First-principles data

Calculations on monoclinic ordered Ta0.5Nb0.5N (C2) with revTPSS yield a hole mass (harmonic mean over directions) of 0.171 m_e.
Calculations on trigonal gallium aluminum nitride (Ga2AlN3) (P3m1) (+0.75% biaxial strain in the (0001) plane) with DFT-PBEsol yield a hole mass (harmonic mean over directions) of 0.613 m_e, an energy relative to the unstrained cell of 1.613 meV/atom and a mean in-plane stress, positive in tension of 3.204 GPa.
With DFT-PBE, we obtain for trigonal PbZnSSe (P3m1) a hole mass (harmonic mean over directions) of 0.815 m_e.
Calculations on rhombohedral KBe2BO3F2 (R32) with r2SCAN+D3(BJ) yield a hole mass (harmonic mean over directions) of 2.821 m_e.
With LAK, we obtain for monoclinic ordered GaP0.375As0.625 (P2) a hole mass (harmonic mean over directions) of 0.198 m_e.
Calculations on ZnCdGeSiO6 (R3) with DFT-r2SCAN (remark: doubtful) yield a hole mass (harmonic mean over directions) of 2.325 m_e.
With DFT-PBE, we obtain for cubic zinc cadmium gallium oxide (ZnCdGa4O8) (F-43m) (remark: doubtful) a hole mass (harmonic mean over directions) of 1.957 m_e.
Calculations on trigonal ordered Mg0.5Zn0.5O (P-3m1) (+1.2% uniaxial strain along [11-20]) with DFT-r2SCAN yield a hole mass (harmonic mean over directions) of 1.328 m_e, an energy relative to the unstrained cell of 1.100 meV/atom and a uniaxial stress, positive in tension of 3.056 GPa.
Calculations on BaGa2ZrO6 (P4/mmm) (on the lattice of BaAl2ZrO6) with DFT-PBEsol yield a hole mass (harmonic mean over directions) of 1.041 m_e.
Calculations on hexagonal magnesium sulfide (MgS) (P63mc) with DFT-r2SCAN yield a hole mass (harmonic mean over directions) of 0.821 m_e.
With optB88-vdW, we obtain for orthorhombic SrCaAsI (Pmm2) (+1% biaxial strain in the (001) plane, other dimensions held) a hole mass (harmonic mean over directions) of 0.863 m_e.
With r2SCAN+rVV10, we obtain for fluorite ZrO2 (at 6 GPa) a hole mass (harmonic mean over directions) of 0.697 m_e.
With vdW-DF-cx, we obtain for rhombohedral Pb3NbPO8 (R3m) (remark: doubtful) a hole mass (harmonic mean over directions) of 2.870 m_e.
Calculations on monoclinic barium lanthanum niobium sulfide (Ba2LaNbS6) (C2/m) (+0.8% biaxial strain in the (001) plane) with WC yield a hole mass (harmonic mean over directions) of 1.304 m_e.
Calculations on rhombohedral Mg2Zn3S4Se (R3m) with DFT-PBEsol yield a hole mass (harmonic mean over directions) of 0.399 m_e.
Calculations on GeSi2 (I-4m2) (+2% uniaxial strain along [001], other dimensions held) with DFT-PBE yield a hole mass (harmonic mean over directions) of 0.157 m_e.
With DFT-PBEsol, we obtain for monoclinic lithium copper bismuth oxide (LiCu4BiO4) (C2) (-0.5% biaxial strain in the (001) plane) a hole mass (harmonic mean over directions) of 1.529 m_e, an energy relative to the unstrained cell of 0.216 meV/atom and a mean in-plane stress, positive in tension of -0.314 GPa.
Calculations on orthorhombic GaB2N2P (Amm2) with mBJ yield a hole mass (harmonic mean over directions) of 0.816 m_e.
With DFT-PBE, we obtain for tetragonal strontium zirconium titanium oxide (Sr2ZrTiO6) (P4/mmm) (remark: doubtful) a hole mass (harmonic mean over directions) of 1.321 m_e.
With DFT-PBEsol, we obtain for Ge4S2SeTe (Cm) (-1.5% uniaxial strain along [001]) (remark: doubtful: the gap is so narrow that the bands may be inverted) a hole mass (harmonic mean over directions) of 0.465 m_e.
With DFT-r2SCAN, we obtain for KAgCl2 (P-3m1) a hole mass (harmonic mean over directions) of 1.617 m_e.
Calculations on monoclinic WO3 (P21/c) with DFT-PBE (remark: doubtful) yield a hole mass (harmonic mean over directions) of 1.645 m_e.
With optB88-vdW, we obtain for YPbAsI2 (P-6m2) a hole mass (harmonic mean over directions) of 0.744 m_e.
With DFT-PBEsol, we obtain for CdInGaTe4 (P222) a hole mass (harmonic mean over directions) of 0.204 m_e, a shear modulus (Hill average) of 14.78 GPa, a Young's modulus (Hill average) of 38.22 GPa, a Poisson's ratio (Hill average) of 0.293 and a longitudinal speed of sound in a polycrystal of 2.955 km/s.